Formula; System; Theory; Remark; Result
an isolated pair of neutral Fe and Lu atoms; lowest electronic state found, classical scattering by the repulsive part of the potential, Fe striking Lu at rest, by laboratory energy; scalar-relativistic r2SCAN; not checked against measurements; "−(1/N)(dE/dx)_n at E = 132 eV 182 eV Å²; −(1/N)(dE/dx)_n at E = 396 eV 364 eV Å²; −(1/N)(dE/dx)_n at E = 1319 eV 721 eV Å²; −(1/N)(dE/dx)_n at E = 3958 eV 1200 eV Å²"
polar o-Hf0.5Zr0.5O2 with 6.25% of the cations replaced by Er and 1.56% of the O sites left vacant as compensation; (001) film at +2% biaxial strain, one quasi-random Hf15Zr15Er2O63 cell, single domain, axis 1 the long one and 3 along the polarization as counted from fluorite; DFT (PBEsol); not checked against measurements; "elastic constant C11 255 GPa; elastic constant C22 345 GPa; elastic constant C33 334 GPa; elastic constant C23 107 GPa; elastic constant C13 79 GPa; elastic constant C12 83 GPa"
bare Mo(110) slab; "tricarbonyl(trimethylenemethane)ruthenium adsorbed on a full inhibitor layer of aniline (bound by aniline → C6H6N* + ½ H2; 2.6 per nm²), less one molecule per cell,, 1.54 nm² cell, gas at 10 Pa"; transition-state theory on r2SCAN+rVV10; "not checked against measurements; the adsorbed molecule has taken so much charge that it has all but reacted; with estimated vibrations"; log10 of the equilibrium fractional coverage of the molecular (non-dissociated) precursor state at 250 °C, ignoring its reactions 0.0
gaseous CuCp(PH3); name: (cyclopentadienyl)(phosphine)copper; ωB97M-V//ωB97X-D3(BJ); not checked against measurements; "vertical IE 7.40 eV; adiabatic IP 7.18 eV"